DFT results

| compound | symmetry | theory | result |
|---|---|---|---|
| Be2RbP3O10 | C2/c, no. 15 | r²SCAN | mean on-site interatomic force constant (IFC) for Rb 27 N/m; mean on-site interatomic force constant (IFC) for Be 255 N/m; mean on-site interatomic force constant (IFC) for P 1072 N/m; mean on-site interatomic force constant (IFC) for O 404 N/m |
| iron uranate (FeUO4) | Pca21, no. 29 | r²SCAN+U | mean on-site interatomic force constant (IFC) for Fe 150 N/m; mean on-site interatomic force constant (IFC) for U 561 N/m; mean on-site interatomic force constant (IFC) for O 153 N/m |
| AlScCaSiO6 | P21/c, no. 14 | r²SCAN | mean on-site interatomic force constant (IFC) for Ca 120 N/m; mean on-site interatomic force constant (IFC) for Sc 292 N/m; mean on-site interatomic force constant (IFC) for Al 460 N/m; mean on-site interatomic force constant (IFC) for Si 722 N/m; mean on-site interatomic force constant (IFC) for O 286 N/m |
| SnDy2S5 | Pbam, no. 55 | r²SCAN | mean on-site interatomic force constant (IFC) for Dy 119 N/m; mean on-site interatomic force constant (IFC) for Sn 172 N/m; mean on-site interatomic force constant (IFC) for S 119 N/m |
| Mg3WN4 | Pmn21 | r²SCAN | mean on-site interatomic force constant (IFC) for Mg 165 N/m; mean on-site interatomic force constant (IFC) for W 826 N/m; mean on-site interatomic force constant (IFC) for N 294 N/m |
| rhenium dioxide trifluoride (ReO2F3) | P21/c, no. 14 | r²SCAN+rVV10 | mean on-site interatomic force constant (IFC) for Re 1162 N/m; mean on-site interatomic force constant (IFC) for O 377 N/m; mean on-site interatomic force constant (IFC) for F 183 N/m |
| indium monotelluride (InTe) | P-6m2, no. 187 | r²SCAN+rVV10 | mean on-site interatomic force constant (IFC) for In 111 N/m; mean on-site interatomic force constant (IFC) for Te 95 N/m |
| Y2IrO6 | P21/c | r²SCAN | mean on-site interatomic force constant (IFC) for Y 187 N/m; mean on-site interatomic force constant (IFC) for Ir 762 N/m; mean on-site interatomic force constant (IFC) for O 203 N/m |
| Cr3KSe3 | P63/m, no. 176 | r²SCAN | mean on-site interatomic force constant (IFC) for K 20 N/m; mean on-site interatomic force constant (IFC) for Cr 131 N/m; mean on-site interatomic force constant (IFC) for Se 110 N/m |
| MnO(SeO4) | C2/c | r²SCAN+U | mean on-site interatomic force constant (IFC) for Mn 415 N/m; mean on-site interatomic force constant (IFC) for Se 828 N/m; mean on-site interatomic force constant (IFC) for O 259 N/m |
| Sm4Ge3S12 | R3c, no. 161 | r²SCAN | mean on-site interatomic force constant (IFC) for Sm 112 N/m; mean on-site interatomic force constant (IFC) for Ge 265 N/m; mean on-site interatomic force constant (IFC) for S 132 N/m |
| silver dicyanamide (AgC2N3) | P3121, no. 152 | r²SCAN+rVV10 | mean on-site interatomic force constant (IFC) for Ag 112 N/m; mean on-site interatomic force constant (IFC) for C 945 N/m; mean on-site interatomic force constant (IFC) for N 645 N/m |
| Ga2GeO4 | Ama2, no. 40 | r²SCAN | mean on-site interatomic force constant (IFC) for Ga 370 N/m; mean on-site interatomic force constant (IFC) for Ge 198 N/m; mean on-site interatomic force constant (IFC) for O 246 N/m |
| sodium yttrium oxide (NaYO2) | C2/c, no. 15 | r²SCAN | mean on-site interatomic force constant (IFC) for Na 61 N/m; mean on-site interatomic force constant (IFC) for Y 251 N/m; mean on-site interatomic force constant (IFC) for O 141 N/m |
| Ti2Sr2As2OF2 | I4/mmm, no. 139 | r²SCAN | mean on-site interatomic force constant (IFC) for Sr 99 N/m; mean on-site interatomic force constant (IFC) for Ti 159 N/m; mean on-site interatomic force constant (IFC) for As 114 N/m; mean on-site interatomic force constant (IFC) for O 192 N/m; mean on-site interatomic force constant (IFC) for F 78 N/m |
| GaCu2TbSr2O7 | Ima2, no. 46 | r²SCAN | mean on-site interatomic force constant (IFC) for Sr 112 N/m; mean on-site interatomic force constant (IFC) for Tb 180 N/m; mean on-site interatomic force constant (IFC) for Cu 240 N/m; mean on-site interatomic force constant (IFC) for Ga 355 N/m; mean on-site interatomic force constant (IFC) for O 169 N/m |
| YLu7O12 | I212121, no. 24 | r²SCAN | mean on-site interatomic force constant (IFC) for Lu 258 N/m; mean on-site interatomic force constant (IFC) for Y 268 N/m; mean on-site interatomic force constant (IFC) for O 180 N/m |
| VCr3AlS8 | R3m, no. 160 | r²SCAN | mean on-site interatomic force constant (IFC) for Al 187 N/m; mean on-site interatomic force constant (IFC) for Cr 186 N/m; mean on-site interatomic force constant (IFC) for V 181 N/m; mean on-site interatomic force constant (IFC) for S 155 N/m |
| AgCrSnSe4 | Imma | r²SCAN | mean on-site interatomic force constant (IFC) for Ag 58 N/m; mean on-site interatomic force constant (IFC) for Cr 151 N/m; mean on-site interatomic force constant (IFC) for Sn 135 N/m; mean on-site interatomic force constant (IFC) for Se 120 N/m |
| SnMgDy | I4/mmm, no. 139 | r²SCAN | mean on-site interatomic force constant (IFC) for Dy 98 N/m; mean on-site interatomic force constant (IFC) for Mg 64 N/m; mean on-site interatomic force constant (IFC) for Sn 101 N/m |
| zinc sulphide (ZnS) | P3m1, no. 156 | r²SCAN | mean on-site interatomic force constant (IFC) for Zn 112 N/m; mean on-site interatomic force constant (IFC) for S 157 N/m |
| ZnSrBaN2 | I4mm, no. 107 | r²SCAN | mean on-site interatomic force constant (IFC) for Ba 99 N/m; mean on-site interatomic force constant (IFC) for Sr 74 N/m; mean on-site interatomic force constant (IFC) for Zn 229 N/m; mean on-site interatomic force constant (IFC) for N 143 N/m |
| Cs2NaCoF6 | C2/m | r²SCAN+U | mean on-site interatomic force constant (IFC) for Cs 40 N/m; mean on-site interatomic force constant (IFC) for Na 63 N/m; mean on-site interatomic force constant (IFC) for Co 355 N/m; mean on-site interatomic force constant (IFC) for F 86 N/m |
| InHg2CuS4 | Pmn21, no. 31 | r²SCAN | mean on-site interatomic force constant (IFC) for Cu 60 N/m; mean on-site interatomic force constant (IFC) for Hg 65 N/m; mean on-site interatomic force constant (IFC) for In 146 N/m; mean on-site interatomic force constant (IFC) for S 123 N/m |
| GeIrSe | P21, no. 4 | r²SCAN | mean on-site interatomic force constant (IFC) for Ge 192 N/m; mean on-site interatomic force constant (IFC) for Ir 296 N/m; mean on-site interatomic force constant (IFC) for Se 207 N/m |
| MoZnCa2O6 | R3, no. 146 | r²SCAN | mean on-site interatomic force constant (IFC) for Ca 118 N/m; mean on-site interatomic force constant (IFC) for Zn 138 N/m; mean on-site interatomic force constant (IFC) for Mo 569 N/m; mean on-site interatomic force constant (IFC) for O 194 N/m |
| PbV2O6 | C2/m | r²SCAN+rVV10 | mean on-site interatomic force constant (IFC) for Pb 89 N/m; mean on-site interatomic force constant (IFC) for V 656 N/m; mean on-site interatomic force constant (IFC) for O 239 N/m |
| Sr3AgBiO6 | R-3c | r²SCAN | mean on-site interatomic force constant (IFC) for Ag 63 N/m; mean on-site interatomic force constant (IFC) for Sr 106 N/m; mean on-site interatomic force constant (IFC) for Bi 484 N/m; mean on-site interatomic force constant (IFC) for O 130 N/m |
| iron tetrafluoride (FeF4) | P21/c, no. 14 | r²SCAN+U+rVV10 | mean on-site interatomic force constant (IFC) for Fe 526 N/m; mean on-site interatomic force constant (IFC) for F 153 N/m |
| gadolinium chromate(V) (GdCrO4) | I4122, no. 98 | r²SCAN+U | mean on-site interatomic force constant (IFC) for Gd 195 N/m; mean on-site interatomic force constant (IFC) for Cr 725 N/m; mean on-site interatomic force constant (IFC) for O 224 N/m |
| LaAuGe | P63mc | r²SCAN | mean on-site interatomic force constant (IFC) for La 82 N/m; mean on-site interatomic force constant (IFC) for Au 90 N/m; mean on-site interatomic force constant (IFC) for Ge 107 N/m |
| IrMgO4 | Pnc2, no. 30 | r²SCAN | mean on-site interatomic force constant (IFC) for Mg 154 N/m; mean on-site interatomic force constant (IFC) for Ir 712 N/m; mean on-site interatomic force constant (IFC) for O 239 N/m |